Calculations on ordered SrMnSi0.5Ge0.5 (Pmm2) with DFT (PBEsol) yield a formation energy of -0.07 eV per atom. With DFT (PBE), we obtain for ordered Ba0.5Ca0.5NbO3 (P4/mmm) (remark: doubtful: it includes the strain energy of another functional's geometry) a formation energy of -2.87 eV per atom. With DFT (r2SCAN), we obtain for In3NSb2 (P3m1) a formation energy of 0.15 eV per atom. Calculations on Ag6SbBi (P-6m2) with DFT-LDA (remark: doubtful: it includes the strain energy of another functional's geometry) yield a formation energy of 0.30 eV per atom.